DFT results

formula, functional, remark, log10 of the upper-bound first-order rate constant (s⁻¹) in the high-pressure limit at 200 °C, log10 of the upper-bound first-order rate constant (s⁻¹) in the high-pressure limit at 300 °C, log10 of the upper-bound first-order rate constant (s⁻¹) in the high-pressure limit at 400 °C
gas-phase reaction MoO2(OEt)2 → MoO2(OEt) + OEt, a collision-limit estimate on ωB97M(2)//PBE0-D3(BJ), not checked against measurements, -24.5, -16.6, -11.1
gas-phase reaction GeH3(nPr) → GeH3 + nPr, a collision-limit estimate on ωB97M-V//PBE0-D3(BJ), not checked against measurements, -15.2, -9.2, -5.0
the gas-phase reaction WCp2H2 → WCp2H + H, a collision-limit estimate on CCSD(T)//PBE0-D3(BJ), not checked against measurements, -17.4, -11.4, -7.1
gas-phase reaction [GaMe2Cl]2 → 2 GaMe2Cl, a collision-limit estimate on CCSD(T)//PBE0-D3(BJ), not checked against measurements, 6.9, 8.9, 10.3